Computed values

Calculations on a (100)-oriented Hf3Se surface in I-4 (10.8 Å thick layer) with HSE yield a computed energy band gap of 0.0 eV.

With HSE12s, we obtain for the (11-20) surface of CuGeAsS in R3m (7.6 Å film) a computed energy band gap of 1.1 eV.

With LDA, we obtain for N2Nb3 in R-3c a computed energy band gap of 0.0 eV.

With HISS, we obtain for a (110)-oriented FeTa surface in Pm-3m (8.6 Å thick layer) a computed energy band gap of 0.0 eV.

Calculations on the (11-20) surface of VTlF2 in R-3m (9.8 Å film) with PBEsol+DMFT yield a computed energy band gap of 0.0 eV.

Calculations on the (110) surface of CdSbO2Cl in P21/m (13.2 Å film) with LDA yield a computed energy band gap of 2.3 eV.

With r²SCAN, we obtain for Cu4Al4Te3SeS4 in P1 a computed energy band gap of 1.6 eV.

With HSE, we obtain for a (100)-oriented NbO4V surface in Cmm2 (6.6 Å thick layer) (remark: doubtful) a computed energy band gap of 0.7 eV.

Calculations on an ultrathin sheet of Al2Se5 in C2/m (2-layer slab) with LDA yield a computed energy band gap of 1.3 eV.

Calculations on a (110)-oriented Cs2F6GaRb surface in Fm-3m (9.7 Å thick layer) with HSE yield a computed energy band gap of 6.9 eV.

With HSE, we obtain for A15 Mo3Pt in Pm-3n a computed energy band gap of 0.0 eV. When it is measured, the band gap is 0 eV (A15, a metal, no gap).

Calculations on a (010)-oriented OSn surface in P2_12_12_1 (8.2 Å thick layer) with EV93 yield a computed energy band gap of 1.8 eV. In experiments on bulk OSn (P4/nmm), the band gap is 0.7 eV.

With HSE, we obtain for a (010)-oriented As2Ga5PSb2 surface in Cm (6.1 Å thick layer) a computed energy band gap of 0.7 eV.

Calculations on CuS4Se4Zr4 in F-43m with HSEsol yield a computed energy band gap of 0.0 eV.

With vdW-DF-cx, we obtain for Hf3PTe3 in P2_1/m a computed energy band gap of 0.0 eV.

With HSE03, we obtain for the (110) surface of AgCu7 in P4/mmm (9.2 Å film) a computed energy band gap of 0.0 eV.